Calculated properties

[Boltzmann equation in r2SCAN+U] MgNiO2 (Fd-3m), temperature: 300: average frequency-normalised phonon broadening at 300 K from r2SCAN+U Boltzmann transport calculations = 1.11 %
[Boltzmann equation in r2SCAN+U] MnPdPt2O6 (Cmmm), temperature: 300, grain: 100: average frequency-normalised phonon broadening at 300 K from r2SCAN+U Boltzmann transport calculations = 0.85 %, relative contribution of phonon coherences to the lattice thermal conductivity at 300 K (BTE, r2SCAN+U) = 0.65 %
[Boltzmann equation in r2SCAN+U] Mg4MnO5 (R-3m), temperature: 300, grain: 20: average frequency-normalised phonon broadening at 300 K from r2SCAN+U Boltzmann transport calculations = 1.22 %, relative contribution of phonon coherences to the lattice thermal conductivity at 300 K (BTE, r2SCAN+U) = 3.44 %
[Boltzmann equation in r2SCAN+U] NaFe2Rh3O8 (P4332), temperature: 300, grain: 50: average frequency-normalised phonon broadening at 300 K from r2SCAN+U Boltzmann transport calculations = 0.54 %, relative contribution of phonon coherences to the lattice thermal conductivity at 300 K (BTE, r2SCAN+U) = 2.52 %